{"compound": "amorphous HfO2 with a surface OH density of 6.7 nm⁻²", "system": "C atom (in C7H11HfN; bonded to 3 H and N; one of 2 alike) of the adsorbed product of the step O-H* + O-Hf(C5H5)(NMe2)2* → (O)2Hf(C5H5)(NMe2)* + HNMe2 (earlier: HfCp(NMe2)3 binds at O-H and loses NMe2 as HNMe2), adsorbed at an areal density of 0.84/nm²", "method": "PBEsol ΔSCF on r²SCAN+rVV10 geometries", "remark": "not checked against measurements; one small patch, and a learned potential made the glass; the product may have lower forms", "ΔBE(C 1s) vs. C bonded to 3 H and 1 N in HfCp(NMe2)3(g) [eV]": -1.02}
{"compound": "α-cristobalite SiO2(101) surface with 4.9 single silanol groups per nm²", "system": "C atom (in C8H21HfN2O2; bonded to 2 H, O and C; one of 2 alike) of the adsorbed product of the step O-Hf(NEtMe)3* + glycol → O-Hf(NEtMe)2(OCH2CH2OH)* + HNEtMe (earlier: Hf(NEtMe)4 binds at O-H and loses NEtMe as HNEtMe), adsorbed at an areal density of 0.61/nm²", "method": "HSE06 ΔSCF on r²SCAN+rVV10 geometries", "remark": "not checked against measurements; the product may have lower forms", "core-level C 1s binding-energy shift (relative to C bonded to 2 H, O and C in gaseous glycol, a mean over 2 such atoms) [eV]": -0.02}
{"compound": "anatase TiO2(001) hydroxylated to 4.7 terminal OH groups/nm²", "system": "C atom (bonded to 3 H and N; one of 2 alike) of intact adsorbed 1,3-dimethylimidazol-2-ylidene, adsorbed at an areal density of 0.78/nm²", "method": "PBEsol ΔSCF on r²SCAN+rVV10 geometries", "remark": "not checked against measurements; the real surface's full reconstruction is left out; at best metastable, as a reacted form is lower", "core-level C 1s binding-energy shift (relative to C bonded to 3 H and N in gaseous IMe) [eV]": -0.43}
{"compound": "bare Si(100), with buckled dimers (p(2×2))", "system": "C atom (bonded to 2 H, N and C; C-N 1.46 Å, C-C 1.53 Å; one of 2 alike) of intact adsorbed Zr(NEtMe)4, coverage 0.42 per nm²", "method": "HSE06 ΔSCF on r²SCAN+rVV10 geometries", "remark": "not checked against measurements; partly dissociated, with a bond stretched by over 18%", "C 1s core-electron binding-energy shift referenced to the C with 2 H, N and C neighbours in gas-phase TEMAZr [eV]": -0.22}
{"compound": "bare β-Si3N4(10-10)", "system": "C atom (bonded to 2 H, C and O) of intact adsorbed EtOH, coverage 0.76 per nm²", "method": "PBEsol ΔSCF on r²SCAN+rVV10 geometries", "remark": "not checked against measurements; a bond of the surface opens; less sure, as electrons probably drifted into a level that the hole pulls down", "C 1s binding energy shift relative to gas-phase C2H5OH (C bonded to 2 H, O and C) [eV]": 1.48}
{"compound": "hydroxylated monoclinic ZrO2(-111), with 4.5 bridging OH per nm²", "system": "C atom (bonded to 3 H and C; one of 4 alike) of intact adsorbed SiH2(NEt2)2, coverage 0.75 per nm²", "method": "PBEsol ΔSCF on r²SCAN+rVV10 geometries", "remark": "not checked against measurements; a bond of the surface opens", "core-level C 1s binding-energy shift relative to C bonded to 3 H and C in gaseous SiH2(NEt2)2 [eV]": -0.64}
{"compound": "pristine Cu2O (111) facet", "system": "C atom (in CH3; bonded to 3 H, and to O of the surface) of reacted AlMe2(OiPr) (split into C4H10AlO (on Cu and O) and CH3 (on O)), adsorbed at an areal density of 0.81/nm²", "method": "r²SCAN ΔSCF on r²SCAN+rVV10 geometries", "remark": "not checked against measurements; another termination may be more stable; the surface is metastable, as it has a lower form; includes a rearrangement of the slab; other products may be lower; less sure, as electrons probably drifted into a level that the hole pulls down", "C 1s core-level shift (CLS) referenced to C coordinated by 3 H and Al in the free Al(CH3)2(OiPr) molecule [eV]": 1.84, "screening part of the C 1s XPS binding-energy shift relative to C bonded to 3 H and one Al in gas-phase DMAI [eV]": -1.12}
{"compound": "bare Ru(0001)", "system": "C atom (bonded to 2 H, C and P) of intact adsorbed BuPO3H2, coverage 0.63 per nm²", "method": "RPBE ΔSCF on r²SCAN+rVV10 geometries", "remark": "not checked against measurements", "core-level C 1s binding-energy shift (relative to C bonded to 2 H, C and P in gaseous BuPO3H2, after adding the adsorbate-free surface's work function) [eV]": -0.91}
{"compound": "hydroxylated α-Al2O3(0001), with 15.3 bridging OH per nm²", "system": "C atom (in a molecule with no bond to the surface; bonded to H and 2 C; one of 3 alike) of intact adsorbed Ir(acac)3, coverage 0.73 per nm²", "method": "HSE06 ΔSCF on r²SCAN+rVV10 geometries", "remark": "not checked against measurements", "core-level C 1s binding-energy shift (relative to C bonded to H and 2 C in gaseous Ir(acac)3) [eV]": -0.49}
{"compound": "OH/H-terminated GaAs(110) (one OH on each top-layer Ga, one H on each top-layer As)", "system": "C atom (in C2H6Al; bonded to 3 H and Al; one of 2 alike) of the adsorbed product of the step O-H* + AlMe3 → O-AlMe2* + CH4, adsorbed at an areal density of 0.74/nm²", "method": "PBEsol ΔSCF on r²SCAN+rVV10 geometries", "remark": "not checked against measurements; the surface is metastable, as it has a lower form; the product may have lower forms", "C 1s XPS chemical shift vs. gas-phase Al(CH3)3 (its C bonded to 3 H and Al) [eV]": -1.95}
{"compound": "4H-SiC", "space_group": "P63mc", "system": "C on Si's site next to Ti on Si's site, 4H polytype, charge 0, on the Si site with 4 C at 1.88 to 1.89 Å, atom: C with 3 Si at 1.86 Å and 1 Ti at 2.02 Å, 2.0 Å from the defect", "method": "PBEsol ΔSCF on r²SCAN geometries", "remark": "such values missed their lab check", "C 1s core-level shift relative to the same site in the perfect crystal [eV]": -0.51, "C 1s core-level binding energy shift relative to the average over C sites in the perfect crystal [eV]": -0.54}
{"compound": "bare Ge(100) in the p(2×2) buckled-dimer reconstruction", "system": "C atom (bonded to 2 H, C and S) of intact adsorbed BuSH, adsorbed at an areal density of 0.78/nm²", "method": "r²SCAN ΔSCF on r²SCAN+rVV10 geometries", "remark": "not checked against measurements; less sure, as electrons probably drifted into a level that the hole pulls down", "core-level C 1s binding-energy shift (relative to C bonded to 2 H, C and S in gaseous BuSH) [eV]": -0.92, "final-state (screening) part of the C 1s shift (relative to C bonded to 2 H, C and S in gaseous BuSH) [eV]": -2.15}